| compound | space group | system | method | remark | highest Γ-point phonon frequency [cm^-1] |
|---|---|---|---|---|---|
| In2GaAs3 | I-4m2 | (001)-plane biaxial strain: +1.2% | PBE+D4 | without LO-TO splitting | 240 |